Simulation summary

With PBEsol, we obtain for RhCoNiAl<sub>3</sub> (Immm, orthorhombic) a unit-cell edge length a of 4.104 Å, a b of 5.801 Å, a cell parameter along the c axis of 12.32 Å, a density of 6.825 g/cm^3, a mean distance to the closest neighbouring atom of 2.480 Å and an average bond length from Ni to its 14 closest atoms of 2.682 Å.
Calculations on Cl substituting for C in Nb2WCN2 (P3m1) (1 in 4) with PBE yield a unit-cell edge length a of 2.979 Å, a cell parameter along the c axis of 8.734 Å, a mean distance between the dopant and its 6 nearest neighbours of 2.343 Å and a relative variation of the volume per atom of 3.109 %.